Computed values

Na2Hf3ZrN6 in #8 by DFT-r2SCAN => average bond length from Hf to its 6 closest atoms 2.230 Å, average bond length from Zr to its 6 closest atoms 2.245 Å
MgHgZn2O4 in Pmm2 by DFT-r2SCAN => ρ 6.700 g/cm3, avg. NN distance rNN 1.995 Å, a 3.281 Å, lattice parameter b 6.705 Å, unit-cell edge length c 4.728 Å, average Hg-site bond length (4 nearest neighbors) 2.257 Å
dicobalt silicide in #189 by PBEsol+DMFT => largest screened d-shell local moment in the paramagnetic phase 0.401 Bohr magnetons, maximum equal-time d-shell moment 1.448 Bohr magnetons, QP mass enhancement 1.753
TiNi4Ga in F-43m by DFT-r2SCAN => electronic density of states near the Fermi level (within about 0.2 eV) 0.808 states/eV per atom, free-carrier plasma energy averaged over all directions 3.090 eV, direction-averaged ρλ 14.21 10⁻¹⁶ Ω m²
lead(II) titanate in #11 by DFT-r2SCAN => average bond length from Ti to its 5 closest atoms 1.910 Å
Mo3S5Te in #156 by optB88-vdW => E_form -0.7 eV/atom
Zr2TiS2Se4 in C2/m by optPBE-vdW => E_form -1.4 eV/atom
La2PdCuGe2 in #187 by PET-OMat-S (machine-learned potential) => Hill-averaged shear modulus GH 25.73 GPa, E_VRH 69.32 GPa, elastic stiffness coefficient c11 127.2 GPa, elastic stiffness coefficient c12 73.57 GPa, elastic stiffness coefficient c13 56.72 GPa, elastic stiffness coefficient c33 81.00 GPa